First-principles data

1. InN₅Zr₃ (P1̄, #2): r2SCAN+rVV10 V/N 13.5 Å³/atom
2. AlMo₃N₅ (P2/c, #13): r2SCAN V/N 10.2 Å³/atom